First-principles data

Crystal	Symmetry	Case	Theory	Remark	Result
ZnGaInO4	P2/m, monoclinic	complex formed by a Mg-for-Zn substitution and an O self-interstitial, Ga and Zn arranged in rows, +1 charge state, total spin 1/2, symmetry close to Cs	DFT-HSE06	-	net spin on all the Ga atoms 0.00 electrons; net spin on all the In atoms -0.01 electrons; net spin on all the Mg atoms 0.00 electrons; net spin on all the O atoms 1.01 electrons; net spin on all the Zn atoms 0.00 electrons
wurtzite GaN	P63mc	interstitial Ni, charge +1, spin 1/2, about Cs symmetry	DFT-HSE06	-	net spin on all the Ga atoms 0.00 electrons; net spin on all the N atoms 0.13 electrons; net spin on all the Ni atoms 0.87 electrons
beta-Ga2O3	C2/m, monoclinic	complex formed by a N-for-O substitution and a Ga vacancy, q = -1, S = 1/2, Ga site (4 O neighbors, d_avg = 1.84 Å) and O site (3 Ga neighbors, d_avg = 1.87 Å), point group ~C1	DD-PBE0 on HSE06 geometries	this charge is never the stable one	net spin on all the Ga atoms 0.02 electrons; net spin on all the N atoms 0.67 electrons; net spin on all the O atoms 0.31 electrons